First-principles data

| compound | space group | method | calculated band gap [eV] |
|---|---|---|---|
| C2H7IN6 | Pna2_1 | HSE06 | 4.1 |
| Pd3SnTe | Pmmn | HSE06 | 0.0 |
| C10H14Br2ClN | P-1 | HSE06 | 4.7 |
| Y2Cr3O12 | P-1 | r2SCAN | 2.2 |
| BaRuIn2Ga | P4/mmm | r2SCAN | 0.0 |
| LiAcTh2N4 | Cmcm | HSE06 | 1.5 |
| SrMnF4 | Cmcm | HSE06 | 4.5 |
| Hf4ON | I4_1md | HSE06 | 0.0 |